DFT results

According to scalar-relativistic r²SCAN, an isolated pair of neutral Rh and I atoms (lowest electronic state found, classical scattering by the repulsive part of the potential, by centre-of-mass energy) (remark: not checked against measurements) has a momentum-transfer cross section (at 100 eV) of 5.35 Å², a momentum-transfer cross section (at 300 eV) of 3.52 Å², a momentum-transfer cross section (at 1000 eV) of 1.98 Å² and a momentum-transfer cross section (at 3000 eV) of 1.08 Å².
At the scalar-relativistic PBE0 level, an isolated system of one neutral magnesium atom and one neutral potassium atom (lowest electronic state found, classical scattering by the repulsive part of the potential, by centre-of-mass energy) (remark: not checked against measurements) shows a momentum-transfer cross section (at 100 eV) of 3.22 Å², a momentum-transfer cross section (at 300 eV) of 1.61 Å², a momentum-transfer cross section (at 1000 eV) of 0.716 Å² and a momentum-transfer cross section (at 3000 eV) of 0.296 Å².
According to scalar-relativistic LDA, an isolated system of one neutral palladium atom and one neutral indium atom (lowest electronic state found, classical scattering by the repulsive part of the potential, by centre-of-mass energy) (remark: not checked against measurements) has a momentum-transfer cross section (at 100 eV) of 5.24 Å², a momentum-transfer cross section (at 300 eV) of 3.40 Å², a momentum-transfer cross section (at 1000 eV) of 1.90 Å² and a momentum-transfer cross section (at 3000 eV) of 1.05 Å².
According to scalar-relativistic PBE0, an isolated system of one neutral fluorine atom and one neutral tellurium atom (lowest electronic state found, classical scattering by the repulsive part of the potential, by centre-of-mass energy) (remark: not checked against measurements) has a momentum-transfer cross section (at 100 eV) of 3.24 Å², a momentum-transfer cross section (at 300 eV) of 1.98 Å², a momentum-transfer cross section (at 1000 eV) of 0.966 Å² and a momentum-transfer cross section (at 3000 eV) of 0.450 Å².
According to scalar-relativistic r²SCAN, an isolated system of one neutral calcium atom and one neutral scandium atom (lowest electronic state found, classical scattering by the repulsive part of the potential, by centre-of-mass energy) (remark: not checked against measurements) has a momentum-transfer cross section (at 100 eV) of 3.48 Å², a momentum-transfer cross section (at 300 eV) of 1.97 Å², a momentum-transfer cross section (at 1000 eV) of 0.963 Å² and a momentum-transfer cross section (at 3000 eV) of 0.436 Å².
According to scalar-relativistic MP2, an isolated system of one neutral hydrogen atom and one neutral germanium atom (lowest electronic state found, classical scattering by the repulsive part of the potential, by centre-of-mass energy) (remark: not checked against measurements) has a momentum-transfer cross section (at 100 eV) of 0.845 Å², a momentum-transfer cross section (at 300 eV) of 0.368 Å², a momentum-transfer cross section (at 1000 eV) of 0.132 Å² and a momentum-transfer cross section (at 3000 eV) of 0.0414 Å².
According to scalar-relativistic CCSD(T), an isolated pair of neutral B and Rh atoms (lowest electronic state found, classical scattering by the repulsive part of the potential, by centre-of-mass energy) (remark: not checked against measurements) has a momentum-transfer cross section (at 100 eV) of 2.26 Å², a momentum-transfer cross section (at 300 eV) of 1.34 Å², a momentum-transfer cross section (at 1000 eV) of 0.620 Å² and a momentum-transfer cross section (at 3000 eV) of 0.269 Å².
At the scalar-relativistic MP2 level, an isolated system of one neutral potassium atom and one neutral strontium atom (lowest electronic state found, classical scattering by the repulsive part of the potential, by centre-of-mass energy) (remark: not checked against measurements) shows a momentum-transfer cross section (at 100 eV) of 4.58 Å², a momentum-transfer cross section (at 300 eV) of 2.59 Å² and a momentum-transfer cross section (at 1000 eV) of 1.24 Å².
At the scalar-relativistic Hartree-Fock level, an isolated system of one neutral boron atom and one neutral barium atom (lowest electronic state found, classical scattering by the repulsive part of the potential, by centre-of-mass energy) (remark: not checked against measurements) shows a momentum-transfer cross section (at 100 eV) of 3.10 Å², a momentum-transfer cross section (at 300 eV) of 1.66 Å², a momentum-transfer cross section (at 1000 eV) of 0.744 Å² and a momentum-transfer cross section (at 3000 eV) of 0.311 Å².
According to scalar-relativistic MP2, an isolated pair of neutral V and Au atoms (lowest electronic state found, classical scattering by the repulsive part of the potential, by centre-of-mass energy) (remark: not checked against measurements; less sure, as one determinant describes the pair poorly) has a momentum-transfer cross section (at 100 eV) of 4.27 Å², a momentum-transfer cross section (at 300 eV) of 2.76 Å², a momentum-transfer cross section (at 1000 eV) of 1.57 Å² and a momentum-transfer cross section (at 3000 eV) of 0.856 Å².
According to scalar-relativistic r²SCAN, an isolated system of one neutral silicon atom and one neutral hafnium atom (lowest electronic state found, classical scattering by the repulsive part of the potential, by centre-of-mass energy) (remark: not checked against measurements) has a momentum-transfer cross section (at 100 eV) of 3.92 Å², a momentum-transfer cross section (at 300 eV) of 2.39 Å², a momentum-transfer cross section (at 1000 eV) of 1.23 Å² and a momentum-transfer cross section (at 3000 eV) of 0.625 Å².
According to scalar-relativistic ωB97M-V, an isolated pair of neutral Cs and Au atoms (lowest electronic state found, classical scattering by the repulsive part of the potential, by centre-of-mass energy) (remark: not checked against measurements) has a momentum-transfer cross section (at 100 eV) of 5.89 Å², a momentum-transfer cross section (at 300 eV) of 3.92 Å², a momentum-transfer cross section (at 1000 eV) of 2.31 Å² and a momentum-transfer cross section (at 3000 eV) of 1.29 Å².
According to scalar-relativistic MP2, an isolated system of one neutral calcium atom and one neutral xenon atom (lowest electronic state found, classical scattering by the repulsive part of the potential, by centre-of-mass energy) (remark: not checked against measurements) has a momentum-transfer cross section (at 100 eV) of 5.34 Å², a momentum-transfer cross section (at 300 eV) of 3.06 Å², a momentum-transfer cross section (at 1000 eV) of 1.49 Å² and a momentum-transfer cross section (at 3000 eV) of 0.735 Å².
At the scalar-relativistic CCSD(T) level, an isolated pair of neutral F and Cd atoms (lowest electronic state found, classical scattering by the repulsive part of the potential, by centre-of-mass energy) (remark: not checked against measurements) shows a momentum-transfer cross section (at 100 eV) of 3.12 Å², a momentum-transfer cross section (at 300 eV) of 1.83 Å², a momentum-transfer cross section (at 1000 eV) of 0.918 Å² and a momentum-transfer cross section (at 3000 eV) of 0.426 Å².
According to scalar-relativistic CCSD(T), an isolated system of one neutral oxygen atom and one neutral chlorine atom (lowest electronic state found, classical scattering by the repulsive part of the potential, by centre-of-mass energy) (remark: not checked against measurements) has a momentum-transfer cross section (at 100 eV) of 2.01 Å², a momentum-transfer cross section (at 300 eV) of 1.20 Å², a momentum-transfer cross section (at 1000 eV) of 0.506 Å² and a momentum-transfer cross section (at 3000 eV) of 0.200 Å².
At the scalar-relativistic ωB97M-V level, an isolated pair of neutral Ge and Kr atoms (lowest electronic state found, classical scattering by the repulsive part of the potential, by centre-of-mass energy) (remark: not checked against measurements) shows a momentum-transfer cross section (at 100 eV) of 4.34 Å², a momentum-transfer cross section (at 300 eV) of 2.59 Å², a momentum-transfer cross section (at 1000 eV) of 1.41 Å² and a momentum-transfer cross section (at 3000 eV) of 0.736 Å².
At the scalar-relativistic MP2 level, an isolated system of one neutral strontium atom and one neutral tellurium atom (lowest electronic state found, classical scattering by the repulsive part of the potential, by centre-of-mass energy) (remark: not checked against measurements) shows a momentum-transfer cross section (at 100 eV) of 5.73 Å², a momentum-transfer cross section (at 300 eV) of 3.47 Å², a momentum-transfer cross section (at 1000 eV) of 1.88 Å² and a momentum-transfer cross section (at 3000 eV) of 0.990 Å².
According to scalar-relativistic ωB97M-V, an isolated pair of neutral Sn and Lu atoms (lowest electronic state found, classical scattering by the repulsive part of the potential, by centre-of-mass energy) (remark: not checked against measurements) has a momentum-transfer cross section (at 100 eV) of 5.52 Å², a momentum-transfer cross section (at 300 eV) of 3.52 Å², a momentum-transfer cross section (at 1000 eV) of 2.01 Å² and a momentum-transfer cross section (at 3000 eV) of 1.13 Å².
According to scalar-relativistic CCSD(T), an isolated system of one neutral cobalt atom and one neutral iodine atom (lowest electronic state found, classical scattering by the repulsive part of the potential, by centre-of-mass energy) (remark: not checked against measurements) has a momentum-transfer cross section (at 100 eV) of 4.40 Å².
At the scalar-relativistic CCSD(T) level, an isolated pair of neutral Os atoms (lowest electronic state found, classical scattering by the repulsive part of the potential, by centre-of-mass energy) (remark: not checked against measurements) shows a momentum-transfer cross section (at 100 eV) of 5.15 Å².
According to scalar-relativistic MP2, an isolated system of one neutral xenon atom and one neutral iridium atom (lowest electronic state found, classical scattering by the repulsive part of the potential, by centre-of-mass energy) (remark: not checked against measurements) has a momentum-transfer cross section (at 100 eV) of 5.79 Å², a momentum-transfer cross section (at 300 eV) of 3.86 Å², a momentum-transfer cross section (at 1000 eV) of 2.24 Å² and a momentum-transfer cross section (at 3000 eV) of 1.26 Å².
According to scalar-relativistic MP2, an isolated pair of neutral B and O atoms (lowest electronic state found, classical scattering by the repulsive part of the potential, by centre-of-mass energy) (remark: not checked against measurements) has a momentum-transfer cross section (at 100 eV) of 1.13 Å², a momentum-transfer cross section (at 300 eV) of 0.562 Å², a momentum-transfer cross section (at 1000 eV) of 0.195 Å² and a momentum-transfer cross section (at 3000 eV) of 0.0629 Å².
At the scalar-relativistic Hartree-Fock level, an isolated system of one neutral ruthenium atom and one neutral indium atom (lowest electronic state found, classical scattering by the repulsive part of the potential, by centre-of-mass energy) (remark: not checked against measurements) shows a momentum-transfer cross section (at 100 eV) of 5.35 Å², a momentum-transfer cross section (at 300 eV) of 3.35 Å², a momentum-transfer cross section (at 1000 eV) of 1.87 Å² and a momentum-transfer cross section (at 3000 eV) of 1.03 Å².
According to scalar-relativistic CCSD(T), an isolated pair of neutral C and S atoms (lowest electronic state found, classical scattering by the repulsive part of the potential, by centre-of-mass energy) (remark: not checked against measurements) has a momentum-transfer cross section (at 100 eV) of 1.97 Å², a momentum-transfer cross section (at 300 eV) of 1.01 Å² and a momentum-transfer cross section (at 1000 eV) of 0.407 Å².
At the scalar-relativistic LDA level, an isolated system of one neutral lithium atom and one neutral tungsten atom (lowest electronic state found, classical scattering by the repulsive part of the potential, by centre-of-mass energy) (remark: not checked against measurements) shows a momentum-transfer cross section (at 100 eV) of 2.07 Å², a momentum-transfer cross section (at 300 eV) of 1.13 Å², a momentum-transfer cross section (at 1000 eV) of 0.515 Å² and a momentum-transfer cross section (at 3000 eV) of 0.218 Å².
According to scalar-relativistic Hartree-Fock, an isolated system of one neutral sulfur atom and one neutral niobium atom (lowest electronic state found, classical scattering by the repulsive part of the potential, by centre-of-mass energy) (remark: not checked against measurements) has a momentum-transfer cross section (at 100 eV) of 3.99 Å², a momentum-transfer cross section (at 300 eV) of 2.40 Å², a momentum-transfer cross section (at 1000 eV) of 1.18 Å² and a momentum-transfer cross section (at 3000 eV) of 0.563 Å².
According to scalar-relativistic Hartree-Fock, an isolated system of one neutral niobium atom and one neutral thallium atom (lowest electronic state found, classical scattering by the repulsive part of the potential, by centre-of-mass energy) (remark: not checked against measurements) has a momentum-transfer cross section (at 100 eV) of 5.75 Å², a momentum-transfer cross section (at 300 eV) of 3.61 Å², a momentum-transfer cross section (at 1000 eV) of 2.07 Å² and a momentum-transfer cross section (at 3000 eV) of 1.15 Å².
At the scalar-relativistic CCSD(T) level, an isolated system of one neutral nitrogen atom and one neutral iodine atom (lowest electronic state found, classical scattering by the repulsive part of the potential, by centre-of-mass energy) (remark: not checked against measurements) shows a momentum-transfer cross section (at 100 eV) of 3.17 Å², a momentum-transfer cross section (at 300 eV) of 1.83 Å² and a momentum-transfer cross section (at 1000 eV) of 0.869 Å².
According to scalar-relativistic PBE0, an isolated system of one neutral fluorine atom and one neutral scandium atom (lowest electronic state found, classical scattering by the repulsive part of the potential, by centre-of-mass energy) (remark: not checked against measurements) has a momentum-transfer cross section (at 100 eV) of 2.18 Å², a momentum-transfer cross section (at 300 eV) of 1.27 Å², a momentum-transfer cross section (at 1000 eV) of 0.612 Å² and a momentum-transfer cross section (at 3000 eV) of 0.249 Å².
According to scalar-relativistic Hartree-Fock, an isolated system of one neutral sodium atom and one neutral barium atom (lowest electronic state found, classical scattering by the repulsive part of the potential, by centre-of-mass energy) (remark: not checked against measurements) has a momentum-transfer cross section (at 100 eV) of 4.07 Å², a momentum-transfer cross section (at 300 eV) of 2.28 Å², a momentum-transfer cross section (at 1000 eV) of 1.14 Å² and a momentum-transfer cross section (at 3000 eV) of 0.531 Å².
According to scalar-relativistic PBE0, an isolated system of one neutral helium atom and one neutral nitrogen atom (lowest electronic state found, classical scattering by the repulsive part of the potential, by centre-of-mass energy) (remark: not checked against measurements) has a momentum-transfer cross section (at 100 eV) of 0.570 Å², a momentum-transfer cross section (at 300 eV) of 0.255 Å², a momentum-transfer cross section (at 1000 eV) of 0.0758 Å² and a momentum-transfer cross section (at 3000 eV) of 0.0184 Å².
According to scalar-relativistic MP2, an isolated system of one neutral lithium atom and one neutral zirconium atom (lowest electronic state found, classical scattering by the repulsive part of the potential, by centre-of-mass energy) (remark: not checked against measurements) has a momentum-transfer cross section (at 100 eV) of 2.04 Å², a momentum-transfer cross section (at 300 eV) of 1.03 Å², a momentum-transfer cross section (at 1000 eV) of 0.434 Å² and a momentum-transfer cross section (at 3000 eV) of 0.160 Å².